DFT results

formula, space group, theory, result
orthorhombic Sc2ZrO, Cmmm, "r²SCAN+rVV10, for its lowest face", surface energy 1.48 J/m²; work function 3.63 eV
orthorhombic K2HgTe2, Ibam, "r²SCAN+rVV10, for its lowest face", surface energy 0.21 J/m²; ionisation energy of the face 4.15 eV
orthorhombic Ti6SiN4, Cmcm, "r²SCAN, for its lowest face", surface energy 1.56 J/m²; work function 3.51 eV
Ti3RuPd4, P4/mmm, "r²SCAN, for its lowest face", surface energy 1.81 J/m²; work function 4.64 eV
Ta2VC2, R-3m, "r²SCAN, for its lowest face", surface energy 2.12 J/m²; work function 4.29 eV
BiCd2O2(AsO4), Cmc21, "r²SCAN, for its lowest face", surface energy 0.53 J/m²; ionisation energy of the face 6.01 eV
hexagonal Y5Ge3C, P6_3/mcm, "r²SCAN, for its lowest face", surface energy 1.07 J/m²; work function 2.48 eV
orthorhombic Li3OsO4, Cmmm, "r²SCAN, for its lowest face", surface energy 0.54 J/m²; ionisation energy of the face 2.52 eV